Within DFT (r2SCAN), CaYSi2 in Pmmn (rich: Si) is found to have a surface energy γ for the most stable termination of the lowest-energy facet in the Si-rich limit of 0.56 J m⁻² and a work function ϕ (energetically favoured facet and termination, most silicon-rich conditions) of 2.01 eV.